HISS run on Cr2Mn (P-3m1), (11-20) surface, 9.8 Å film finished: WF = 5.0 eV